Calculated properties

We ran r2SCAN on Ti5Fe4Zn in P4/mmm and found that its shear modulus G is 87.8 GPa, its modulus of elasticity in tension is 220 GPa, its Poisson's coefficient ν is 0.25, its density is 6.56 g cm⁻³, its bulk modulus under hydrostatic loading is 150 GPa and its elastic anisotropy (universal index) is 0.05. When orthorhombic Ba$_{3}$Pt$_{2}$Zn$_{2}$ in Immm, no. 71 is calculated with r2SCAN, the shear modulus G is 14.7 GPa, the modulus of elasticity in tension is 39.2 GPa, the Poisson's coefficient ν is 0.33, the density is 7.62 g cm⁻³, the bulk modulus under hydrostatic loading is 38.3 GPa and the elastic anisotropy (universal index) is 0.45.